Calculations on In3Ga3NP4As (space group P1) with DFT-PBEsol yield a formation enthalpy of -0.24 eV/atom.
Calculations on AgAuAsPO4 (space group Pm) with optB88-vdW (remark: doubtful: it includes the strain energy of another functional's geometry) yield a formation enthalpy of -0.80 eV/atom.
Calculations on SnPb4S2Se3 (space group R-3m) with SevenNet-0 (machine-learned potential) yield a formation enthalpy of -0.53 eV/atom.
With DFT-r2SCAN, we obtain for ordered MnAl2.5Ga0.5 (space group Pnnm) (remark: doubtful: it includes the strain energy of another functional's geometry) a formation enthalpy of -0.15 eV/atom.
Calculations on ordered ScBiSe2Te0.5S0.5 (space group C2/m) with DFT (LDA) (remark: doubtful: it includes the strain energy of another functional's geometry) yield a formation enthalpy of -0.92 eV/atom.
Calculations on TaNbN (space group P-3m1) with OFR2 (remark: doubtful: it includes the strain energy of another functional's geometry) yield a formation enthalpy of -0.96 eV/atom.
Calculations on Mn5CuGe2 (space group Amm2) with DFT-HSE06 (remark: doubtful) yield a formation enthalpy of -0.02 eV/atom.
Calculations on PbPd6ScGe (space group P-6) with DFT-PBEsol yield a formation enthalpy of -0.50 eV/atom.
With DFT-PBEsol, we obtain for LiNbO3-type ZnGeO3 (space group R3c) a formation enthalpy of -1.60 eV/atom.
With r2SCAN+SOC, we obtain for Zn7Ir3 (space group C2/m) (remark: doubtful: it includes the strain energy of another functional's geometry) a formation enthalpy of -0.23 eV/atom.
Calculations on Pd2Mg (space group Pnma) with PET-OMat-S (machine-learned potential) yield a formation enthalpy of -0.60 eV/atom.
Calculations on TiRb2BrCl5 (space group I4mm) with DFT-HSE06 yield a formation enthalpy of -1.90 eV/atom.
Calculations on Ca6Pt5Ag (space group Cmmm) with DFT-r2SCAN yield a formation enthalpy of -0.85 eV/atom.
Calculations on Co4BC (space group Fdd2) with optB88-vdW (remark: doubtful: it includes the strain energy of another functional's geometry) yield a formation enthalpy of 0.00 eV/atom.
Calculations on W2O3Br4 (space group C2/m) with r2SCAN+rVV10 yield a formation enthalpy of -1.50 eV/atom.
Calculations on NiCo5 (space group P-62m) with DFT-PBEsol yield a formation enthalpy of -0.01 eV/atom.
With DFT-HSE06, we obtain for keatite (SiO2) (space group P43212) (remark: doubtful: it includes the strain energy of another functional's geometry) a formation enthalpy of -2.97 eV/atom. As measured, SiO2 (phase not stated) has a formation enthalpy of -911 kJ/mol (298 K, crystalline).
With PET-OMAD-S+D3(BJ) (machine-learned potential), we obtain for ordered Hf0.5Ti0.5PtSe4 (space group C2) a formation enthalpy of -0.73 eV/atom.
Calculations on RbCu2I3 (space group Pnma) with SevenNet-l3i5 (machine-learned potential) yield a formation enthalpy of -0.71 eV/atom.
Calculations on ordered Sr2GaSi0.5Ge0.5N (space group Pm) with PET-OMat-S (machine-learned potential) yield a formation enthalpy of -0.64 eV/atom.
With DFT-PBEsol, we obtain for Mo3ZrC2N2 (space group C2/m) a formation enthalpy of -0.51 eV/atom.
With r2SCAN+SOC, we obtain for TiZrGe (space group I4/mmm) a formation enthalpy of -0.81 eV/atom.
Calculations on B3AlNAs3 (space group Amm2) with SCAN (remark: doubtful: it includes the strain energy of another functional's geometry) yield a formation enthalpy of -0.23 eV/atom.
Calculations on Bi2InSc3O4 (space group Amm2) with MACE-MPA-0 (machine-learned potential) yield a formation enthalpy of -2.19 eV/atom.
With rev-vdW-DF2, we obtain for MnAsSe2S2 (space group P-1) a formation enthalpy of -0.34 eV/atom.
Calculations on ZnNiY2 (space group Fm-3m) with MS1 (remark: doubtful: it includes the strain energy of another functional's geometry) yield a formation enthalpy of -0.34 eV/atom.
Calculations on ZnAu2Hf (space group Fm-3m) with DFT-HSE06 (remark: doubtful: it includes the strain energy of another functional's geometry) yield a formation enthalpy of -0.46 eV/atom.
With r2SCAN+rVV10, we obtain for Sn3La4Sr2O2 (space group I4/mmm) a formation enthalpy of -1.70 eV/atom.
With DFT-PBEsol, we obtain for ordered ZnSe0.25S0.5Te0.25 (space group I-4) a formation enthalpy of -0.66 eV/atom.
Calculations on Al9Rh5Cu (space group R3) with SOGGA11 yield a formation enthalpy of -0.87 eV/atom.
Calculations on TaCu2Co3Al3 (space group Amm2) with DFT-r2SCAN yield a formation enthalpy of -0.13 eV/atom.
Calculations on nickel diantimonide (NiSb2) (space group Pa-3) with DFT-HSE06 (remark: doubtful: it includes the strain energy of another functional's geometry) yield a formation enthalpy of -0.23 eV/atom. When NiSb2 (ε, Pnnm) is measured, the formation enthalpy is -74.1 kJ/mol.